DFT results

With TASK, we obtain for an O vacancy with 2 N in place of 2 O beside it near the interface of orthorhombic HfO2(100) on amorphous SiO2 (0.7 Å deep in the o-phase HfO₂, relative to interface 1) (remark: one site in one model; shallow levels aren't counted; involves a charge at which two N have bonded as N2 or its anion; the defect moves or rebonds away from this site; includes a wider rearrangement of the stack; its depth differs with its charge) a favored charge state at EF = EV of orthorhombic HfO₂ of 6 e and a stable charge state with the Fermi level at the CBM of orthorhombic HfO₂ of -2 e.